Within r²SCAN with HSE06 band edges, a native oxygen interstitial ($\mathrm{O_{i}}$) in LiTa$_3$O$_8$ (C2/c) (at the defect's most favorable μ limit) is found to have a defect formation enthalpy with the Fermi energy at midgap of 2.75 eV.
Within r²SCAN with HSE06 band edges, tungsten substituting for niobium ($\mathrm{W_{Nb}}$) in CuNb$_{13}$O$_{33}$ (C2/m) (4i site at (0.07, 0, 0.73), under the growth conditions most favorable for the defect) (remark: further charges may be stable; By its imaginary polar vibration the perfect crystal would distort at 0 K, and these numbers are for the undistorted form) is found to have a defect formation enthalpy with the Fermi energy at midgap of -0.13 eV.
Within r²SCAN with HSE06 band edges, arsenic substituting for germanium ($\mathrm{As_{Ge}}$) in Ge(SeO$_3$)$_2$ (Pa$\bar{3}$) (at the defect's most favorable μ limit) is found to have a defect formation enthalpy with the Fermi energy at midgap of 0.07 eV.
Chlorine substituting for oxygen ($\mathrm{Cl_{O}}$) in B-diniobium pentoxide (Wyckoff site 8f, x = 0.11, y = 0.45, z = 0.97, optimal growth conditions for forming this defect) was studied in r²SCAN with HSE06 band edges (remark: further charges may be stable), where its defect formation enthalpy with the Fermi energy at midgap equals 0.02 eV.
Within r²SCAN with HSE06 band edges, lanthanum on the niobium site ($\mathrm{La_{Nb}}$) in Ca$_2$LaNbO$_6$ (Pc) (at the defect's most favorable μ limit) is found to have a defect formation enthalpy with the Fermi energy at midgap of 2.60 eV.
Within r²SCAN with HSE06 band edges, ruthenium substituting for hafnium ($\mathrm{Ru_{Hf}}$) in hafnium(IV) oxide (HfO$_2$) (Pca2$_1$) (at the defect's most favorable μ limit) is found to have a defect formation enthalpy with the Fermi energy at midgap of 1.34 eV.
Within r²SCAN with HSE06 band edges, oxygen on the nitrogen site ($\mathrm{O_{N}}$) in La$_3$BO$_3$N$_2$ (Pnma) (4c site (0.23, 0.25, 0.53), most favorable growth conditions for this defect) (remark: further charges may be stable) is found to have a defect formation enthalpy with the Fermi energy at midgap of -0.78 eV.
Manganese substituting for niobium ($\mathrm{Mn_{Nb}}$) in Wadsley–Roth Nb$_9$O$_{21}$(PO$_4$) (I$\bar{4}$) (8g (0.11, 0.22, -0.01), in the defect's most favourable growth limit) was studied in r²SCAN with HSE06 band edges (remark: further charges may be stable; By its imaginary polar vibration the perfect crystal would distort at 0 K, and these numbers are for the undistorted form), where its defect formation enthalpy with the Fermi energy at midgap equals 1.56 eV.
Si on V's site in β-AgVO3 (Cm) (site 2a at 0.87 0 0.3, in equilibrium with the phases into which the crystal would decompose) was studied in r²SCAN with HSE06 band edges, where its defect formation enthalpy with the Fermi energy at midgap equals 1.93 eV.
Within r²SCAN with HSE06 band edges, gallium on the magnesium site ($\mathrm{Ga_{Mg}}$) in MgGa$_2$SiN$_4$ (I$\bar{4}$2m) (at the defect's most favorable μ limit) is found to have a defect formation enthalpy with the Fermi energy at midgap of -0.73 eV.
Tungsten on the molybdenum site ($\mathrm{W_{Mo}}$) in WMoO$_6$ (Amm2) (at the defect's most favorable μ limit) was studied in r²SCAN with HSE06 band edges, where its defect formation enthalpy with the Fermi energy at midgap equals 0.03 eV.
Gadolinium substituting for magnesium ($\mathrm{Gd_{Mg}}$) in antifluorite dimagnesium silicide (at the defect's most favorable μ limit) was studied in r²SCAN with HSE06 band edges (remark: further charges may be stable), where its defect formation enthalpy with the Fermi energy at midgap equals 0.90 eV.